Computed values

Within r2SCAN+rVV10 shifted to the HSE06 gap, Na(CH4ON2)Cl·H2O [#5] is found to have an index of refraction at 589 nm for light polarized 7° from the c-axis of 1.51, a refractive index along the b axis at 589 nm of 1.54 and a n(589 nm) nearly ⊥ bc of 1.61.